optB86b-vdW on r2SCAN geometries run on NbC (space group Fm-3m), vacancy-mediated migration of Cr, Nb sublattice, paired with V_Nb, rich limits at the elemental references or the onset of spontaneous vacancy formation, other compounds not considered (remark: the same calculation in r2SCAN missed its lab check; diffusion in real samples may be far faster) finished: activation energy of diffusion with equilibrium vacancies (Nb-rich) = 7.92 eV, activation energy of diffusion with equilibrium vacancies (C-rich) = 7.79 eV
rev-vdW-DF2 run on bare Rh(111) surface, band of the rock of CH3 bonded to C (mixed with the C-C stretch of CH3 bonded to C; the 2nd highest in wavenumber of 3 such; one mode per cell) at the reacting site before the step Et* + H* → C2H6 (earlier: C2H6 dissociates at a bond to H), 1.0 nm² surface cell (remark: such values missed their lab check in r2SCAN+rVV10) finished: harmonic wavenumber = 949 cm-1
DD-PBE0 on HSE06 geometries run on 4H-SiC (space group P63mc), vanadium (V, which isn't a vacancy) on Si's site next to a vacancy of Si, 4H polytype, charge -1, spin 1, on the hexagonal site of Si and the quasi-cubic site of Si, about Cs symmetry, nucleus: Si with 4 C at 1.84 to 1.90 Å, 1.84 Å from the atom with the most spin finished: net spin on the atom (in its Voronoi cell) = 0.005 electrons
r2SCAN on r2SCAN+rVV10 geometries run on bare Ta(110), N atom (bonded to H and 2 Si, and to Ta of the surface) of intact adsorbed SiMe3(NHSiMe3), coverage 0.81 per nm² finished: Bader charge of N (ground state) = -1.97 e, Bader charge of N (with the core hole, counting its charge) = -1.65 e, adsorbate's gain of Bader electrons with the core hole (which overstates the charge transfer) = 0.48
r2SCAN+rVV10 run on anatase polymorph of TiO2 with substitution of 1 Ti by Nd and 1 O by F in every 16 formula units, stress-free P1 structure, lowest-energy arrangement identified, parent anatase axes, a ≤ b (remark: not checked against measurements; includes local shifts around the defects) finished: mean polar displacement of Ti along a = 0.005 Å, mean polar displacement of Ti along b = 0.011 Å, mean polar displacement of Ti along c = 0.023 Å
r2SCAN meta-GGA run on an extra Rh atom in amorphous TiO2, charge +2, mean over cells' lowest sites (remark: a learned potential made the glass) finished: Bader charge of Rh = 1.13 e, net spin moment = 1 μB
ωB97X-D3(BJ) run on gaseous Y(NH2)(OiPr)2, name: amidodiisopropoxoyttrium finished: Y-N distance = 2.163 Å, Y-O distance (center to ligand) = 2.036 Å, N-Y-O angle = 118 degrees, O-Y-O angle = 125 degrees
r2SCAN+rVV10 run on hydroxylated (101) face of α-cristobalite SiO2 with 4.9 OH nm⁻² present as single silanols, band of the O-H stretch of hydrogen-bonded OH bonded to Si (one mode per cell) at the reacting site after the step Hf-O-H* + Ti(OMe)4 → Hf-O-Ti(OMe)3* + MeOH (earlier: HfCl4 binds at O-H and loses Cl as HCl, then H2O replaces the grafted group's Cl with OH, releasing HCl (three times)), 1.6 nm² surface cell (remark: such values missed their lab check in r2SCAN+rVV10; the product may have lower forms; rough for a hydrogen-bonded group) finished: anharmonic wavenumber (Morse estimate) = 2777 cm-1
HSE06 hybrid DFT run on AlSb (space group F-43m), Cd on Al's site finished: distance from the Cd atom to its nearest neighbour, Sb (charge 0) = 2.73 Å, displacement of the Cd atom from the lattice site (charge 0) = 0.09 Å, distance from the Cd atom to its nearest neighbour, Sb (charge -1) = 2.75 Å, displacement of the Cd atom from the lattice site (charge -1) = 0.02 Å
DFT (PBEsol) run on Au migration along the coincidence-lattice interface of Cu(111) with Si-terminated 3C-SiC(111), periodic interface cell with 13:9 surface cells, 13.9° between the lattices, SiC strain -1.4% × -1.4% (remark: the same calculation in r2SCAN missed its lab check; an idealized interface) finished: energy of the substitutional Au above the most stable state of Au there = 0.00 eV, energy of the pair of substitutional Au and a vacancy on Cu sites above the most stable state of Au there = 1.03 eV
r2SCAN meta-GGA run on O_i in a-In-Ga-Zn-O (In:Ga:Zn = 2:3:1), at a site where it relaxes in charge state 0 to a peroxide ion, with O–In bonds of 2.11 and 2.17 Å on one O and 2.12 and 2.12 Å on the other (remark: a learned potential made the glass; not checked against measurements, and a related check on crystals missed; a single hole may be bound too weakly; one site in one model; includes a lasting rearrangement of the glass; a lower form of another sort isn't counted; the holes would rather be in the valence band) finished: effective correlation energy U = -0.50 eV
r2SCAN on HSE06 geometries run on wurtzite AlN (space group P63mc), B on Al's site next to Hf on Al's site, charge 0, spin 1/2, about C1 symmetry, nucleus: N with 4 Al at 1.89 to 1.92 Å, 3.54 Å from the atom with the most spin finished: quadrupole coupling eQVzz/h of ¹⁴N = 0.34 MHz, net spin on the atom (in its Voronoi cell) = 0.050 electrons